First-principles data

adsorbate-free monoclinic HfO2(001) surface, ordered monolayer of the carboxylic acid C5H10O2 (R-COOH → RCOO* + H*, R = butyl, H* on a surface anion) | rev-vdW-DF2 (remark: not checked against measurements; a small difference, which magnifies errors; at one density or more, includes a rearrangement of the surface) | differential reaction energy per molecule from 2.53 to 3.79 molecules/nm² (negative = favorable) -2.1 eV
adsorbate-free monoclinic WO3(001) surface, ordered monolayer of the phosphonic acid C2H7O3P (R-PO(OH)2 → RPO3H* + H*, R = ethyl, H* on a surface anion) | rev-vdW-DF2 (remark: not checked against measurements; a small difference, which magnifies errors; at one density or more, protons moved, so the layer isn't quite the equation's product) | differential reaction energy per molecule from 1.84 to 3.69 molecules/nm² (negative = favorable) -2.1 eV
clean (111) facet of Cu, inhibitor layer of trimethoxy(phenyl)silane (bound by SiPh(OMe)3 → SiC9H13O3* + ½ H2), supercell area of 1.48 nm² | rev-vdW-DF2//r²SCAN+rVV10 (remark: r2SCAN+rVV10 missed its lab check on layers' densities and losses; this layer may not form) | reaction energy per newly adsorbed molecule as the surface density rises from 0 to 0.7 molecules/nm² 0.03 eV | reaction energy per newly adsorbed molecule as the surface density rises from 0.7 to 1.3 molecules/nm² 0.06 eV
a-MoO3 with 4.1 OH/nm² (Mo native oxide model), inhibitor layer of ethanol (bound by EtOH + OH* → C2H5O* + H2O), supercell area of 1.46 nm² | HSE06-D3(BJ)//r²SCAN+rVV10 (remark: r2SCAN+rVV10 missed its lab check on layers' densities and losses; one patch of a glass that a learned potential made) | reaction energy per newly adsorbed molecule as the surface density rises from 0 to 0.7 molecules/nm² -0.39 eV | reaction energy per newly adsorbed molecule as the surface density rises from 0.7 to 1.4 molecules/nm² -0.19 eV | reaction energy per newly adsorbed molecule as the surface density rises from 1.4 to 2 molecules/nm² -0.05 eV | reaction energy per newly adsorbed molecule as the surface density rises from 2 to 2.7 molecules/nm² 0.14 eV | reaction energy per newly adsorbed molecule as the surface density rises from 2.7 to 3.4 molecules/nm² 0.10 eV | reaction energy per newly adsorbed molecule as the surface density rises from 3.4 to 4.1 molecules/nm² 0.64 eV
a-Ta2O5 with an OH site density of 4.7 sites/nm², inhibitor layer of bis(dimethylamino)dimethylsilane (bound by SiMe2(NMe2)2 + H* → SiC4H12N* + C2H7N), supercell area of 1.27 nm² | optB88-vdW//r²SCAN+rVV10 (remark: r2SCAN+rVV10 missed its lab check on layers' densities and losses; one patch of a glass that a learned potential made; the slab has a lower form) | reaction energy per newly adsorbed molecule as the surface density rises from 0 to 0.8 molecules/nm² -1.72 eV | reaction energy per newly adsorbed molecule as the surface density rises from 0.8 to 1.6 molecules/nm² -1.63 eV | reaction energy per newly adsorbed molecule as the surface density rises from 1.6 to 2.4 molecules/nm² -1.16 eV | reaction energy per newly adsorbed molecule as the surface density rises from 2.4 to 3.1 molecules/nm² -0.93 eV | reaction energy per newly adsorbed molecule as the surface density rises from 3.1 to 3.9 molecules/nm² 0.54 eV
clean Ru(0001) single-crystal surface, ordered monolayer of the phosphonic acid C6H7O3P (R-PO(OH)2 → RPO3H* + ½ H2, R = phenyl) | BEEF-vdW on rev-vdW-DF2 geometries (remark: not checked against measurements; a small difference, which magnifies errors) | differential reaction energy per molecule from 3.17 to 3.97 molecules/nm² (negative = favorable) -2.0 eV | differential reaction energy per molecule from 3.97 to 4.54 molecules/nm² (negative = favorable) -0.9 eV
bare Mo(110), ordered monolayer of the thiol C2H6S (R-SH → RS* + ½ H2, R = ethyl) | optB88-vdW on rev-vdW-DF2 geometries (remark: not checked against measurements; a small difference, which magnifies errors) | differential reaction energy per molecule from 3.58 to 4.09 molecules/nm² (negative = favorable) -2.2 eV | differential reaction energy per molecule from 4.09 to 4.77 molecules/nm² (negative = favorable) -2.3 eV
clean Au(111) single-crystal surface, ordered monolayer of the thiol C12H10S (R-SH → RS* + ½ H2, R = biphenyl-4-yl) | rev-vdW-DF2 (remark: not checked against measurements; without the metal adatoms that real thiolates bind; without the herringbone reconstruction; a small difference, which magnifies errors) | differential reaction energy per molecule from 3.43 to 3.92 molecules/nm² (negative = favorable) -0.3 eV | differential reaction energy per molecule from 3.92 to 4.58 molecules/nm² (negative = favorable) -0.3 eV